Computed values

compound; space group; system; theory; γ_surf [J/m2]
Ti5N4(0 0 1) surface; I4/m; -; r²SCAN; 1.57
Ba2SmSbO6; Fm-3m; (111) surface; r2SCAN+rVV10; 1.74
NiGeF6(0001) surface; R-3; -; r2SCAN+U; 0.68
TeO3(21-31) surface; R-3c; -; r2SCAN+rVV10; 1.54